Calculated properties

Q: What does RPBE on rescaled rev-vdW-DF2 geometries give for Mo(100) covered with a layer of atomic F (θ_F = 10.1 atoms/nm²) (remark: the same calculation in rev-vdW-DF2 missed its lab check on pure metals)?
A: The integral adsorption energy per F atom relative to gaseous HF − ½ H2, negative if exothermic is -1.30 eV.

Task: estimate the PBEsol ΔSCF on r²SCAN geometries result for lanthanum-site germanium paired with oxygen-site nitrogen in A-type lanthanum oxide (charge 0, on the O site with 4 La at 2.37 to 2.45 Å, atom: Ge with 1 N at 1.80 Å and 3 O at 1.81 to 1.87 Å, part of the defect) (remark: such values missed their lab check).
Answer: Ge 2p BE shift referenced to the germanium-on-lanthanum defect with charge +1 -0.70 eV